Q: What does HSE06 give for a neutral Nb-on-Zr antisite defect in Nb2ZrN3 [R32, #155] (48-atom simulation cell)?
A: The DOS within ~0.4 eV of EF is 0.263 states/eV per atom.